Calculated properties

We ran r2SCAN meta-GGA on a Ge interstitial (Geᵢ) in diamond-cubic Ge in Fd3̄m, no. 227 (expt. lattice, Q = +2) and found that its Bader charge of Ge (one atom 0.0 Å from the defect's centre) is 0.30 e, its Bader charge of Ge (mean over 4 atoms 2.6 Å from the defect's centre) is -0.04 e, its Bader charge of Ge (mean over 6 atoms 2.9 Å from the defect's centre) is -0.03 e and its Bader charge of Ge (mean over 5 atoms 4.7 Å from the defect's centre) is 0.01 e.